Simulation summary

the C54 TiSi2(001) / C11b WSi2(110) junction (listed from the bottom up, strained by up to 2.7%, close-packed rows parallel, with a the shortest axis and c the longest) was studied in DFT-r2SCAN (remark: an idealized interface), where its sum of net atomic Bader charges in the bottom TiSi2 per unit area equals 1.8 e/nm² and its Q_Bader/A of the upper WSi2 equals -1.8 e/nm².